Computed values

Q: What does r²SCAN give for the vanadium tungsten carbide VWC2 (R-3m, No. 166)?
A: The shear modulus is 214 GPa and the Young's modulus is 533 GPa.